Calculated properties

## gas-phase reaction Ir(Me-amd)(CO) + H2O → IrH(Me-amd)(OH)(CO), Me-amd: N,N'-dimethylacetamidinate
r2SCAN-D4//ωB97X-D3(BJ) results
remark: the same calculation in ωB97M-V missed its lab check on activation energies
activation enthalpy ΔH‡ at 298 K for the singlet pathway from isolated reactants: -62.9 kJ/mol

## gas-phase addition MoOCl4 + SiH3N(CH3)2 → Mo(N(CH3)2)(SiH3O)Cl4
PBE0-D3(BJ)//ωB97X-D3(BJ) results
remark: not checked against measurements
activation enthalpy ΔH‡ at 298 K for the singlet pathway from isolated reactants: 65.4 kJ/mol

## the gas-phase ligand exchange W(CH3)6 + SiH2Cl2 → W(CH3)5Cl + SiH2ClCH3
PBE0-D3(BJ)//ωB97X-D3(BJ) results
remark: not checked against measurements
activation enthalpy ΔH‡ at 298 K for the singlet pathway from isolated reactants: 126.9 kJ/mol

## homogeneous gas-phase step Ta(N(CH3)2)5 + CH3 ⟶ CH4 + Ta(CH3NCH2)(N(CH3)2)4
PW6B95-D3(BJ)//ωB97X-D3(BJ) results
remark: the same calculation in ωB97M-V missed its lab check on activation energies
298 K activation enthalpy for the doublet channel measured from the separated-reactant asymptote: 18.4 kJ/mol

## gas-phase protonolysis Al(CH3CH(CH3)O)(CH3)2 + PH3 → Al(CH3)2(PH2) + CH3CH(CH3)OH
CCSD(T)//ωB97X-D3(BJ) results
remark: the same calculation in ωB97M-V missed its lab check on activation energies; the saddle lies below the separated products
activation enthalpy ΔH‡ at 298 K for the singlet pathway from isolated reactants: 74.1 kJ/mol

## gas-phase abstraction reaction of SnCl4 with SiCl3 to give SnCl3 and SiCl4
PBE0-D3(BJ)//ωB97X-D3(BJ) results
remark: the same calculation in ωB97M-V missed its lab check on activation energies
298 K activation enthalpy for the doublet channel measured from the separated-reactant asymptote: -4.4 kJ/mol

## gas-phase reaction MoOCl4 + Si(OCH3)(OSiH3)3 → Mo(OSi(OSiH3)3)(CH3O)Cl4, second reactant: a molecular model of a methoxy group; surface modeled: silica
r2SCAN-D4//ωB97X-D3(BJ) (ωB97X-V for some structures) results
remark: not checked against measurements
activation enthalpy ΔH‡ at 298 K for the singlet pathway from isolated reactants: 40.1 kJ/mol

## abstraction reaction Ru(cymene)(chd) + CH3 -> Ru(cyclo[C(CH(CH2)(CH3))CHCHC(CH3)CHCH])(chd) + CH4 (gas phase), chd: 1,3-cyclohexadiene, cymene: p-cymene
ωB97M-V//ωB97X-D3(BJ) results
remark: this method missed its lab check on activation energies
298 K activation enthalpy for the doublet channel measured from the separated-reactant asymptote: 54.8 kJ/mol

## gas-phase protolysis Cu(dmap)2 + CH3OH → Cu(CH3O)(dmap) + Hdmap, Hdmap: 1-dimethylamino-2-propanol, dmap: 1-dimethylamino-2-propoxide
ωB97M-V//ωB97X-D3(BJ) results
remark: this method missed its lab check on activation energies; the saddle lies below the separated products
298 K activation enthalpy for the doublet channel measured from the separated-reactant asymptote: -7.8 kJ/mol

## gas-phase ligand-exchange reaction ReF6 + SiCl4 → ReClF5 + SiCl3F
ωB97M-V//ωB97X-D3(BJ) results
remark: not checked against measurements; strong spin-orbit coupling is left out
298 K activation enthalpy for the doublet channel measured from the separated-reactant asymptote: 119.4 kJ/mol

## gas-phase oxidative addition NbCp(CO)3 + CH3CH2I → Nb(C2H5)CpI(CO)3
r2SCAN-D4//ωB97X-D3(BJ) results
remark: the same calculation in ωB97M-V missed its lab check on activation energies; backside and radical paths weren't searched
activation enthalpy ΔH‡ at 298 K for the singlet pathway from isolated reactants: -0.7 kJ/mol

## the gas-phase oxidative addition RhCl3 + CH4 → RhH(CH3)Cl3
ωB97M-V//ωB97X-D3(BJ) results
remark: this method missed its lab check on activation energies; a ground state's spin is unsure; a lower saddle may exist
ΔH‡ (298 K, triplet path, vs. separated reactants): 125.7 kJ/mol

## gas-phase protonolysis of the hfac ligand of Rh(hfac)(CO)2 by HCl, forming RhCl(CO)2 and Hhfac, Hhfac: hexafluoroacetylacetone (enol), hfac: hexafluoroacetylacetonate
r2SCAN-D4//ωB97X-D3(BJ) results
remark: the same calculation in ωB97M-V missed its lab check on activation energies; the saddle lies below the separated products
activation enthalpy ΔH‡ at 298 K for the singlet pathway from isolated reactants: 51.3 kJ/mol

## gas-phase oxidative addition of SiH2Cl2 at Rh(hfac)(CO)2 to form RhH(SiHCl2)(hfac)(CO)2, hfac: hexafluoroacetylacetonate
PBE0-D3(BJ)//ωB97X-D3(BJ) results
remark: the same calculation in ωB97M-V missed its lab check on activation energies
activation enthalpy ΔH‡ at 298 K for the singlet pathway from isolated reactants: 42.9 kJ/mol

## gas-phase reaction Ti(CH3CH(CH3)O)4 + HCl → Ti(CH3CH(CH3)O)3Cl + CH3CH(CH3)OH
r2SCAN-D4//ωB97X-D3(BJ) results
remark: the same calculation in ωB97M-V missed its lab check on activation energies; the saddle lies below the separated products
activation enthalpy ΔH‡ at 298 K for the singlet pathway from isolated reactants: -42.4 kJ/mol

## gas-phase insertion Pt(CH3)3Cp + SiHCl → Pt(SiHClCH3)(CH3)2Cp
PW6B95-D3(BJ)//ωB97X-D3(BJ) results
remark: the same calculation in ωB97M-V missed its lab check on activation energies
activation enthalpy ΔH‡ at 298 K for the singlet pathway from isolated reactants: 0.2 kJ/mol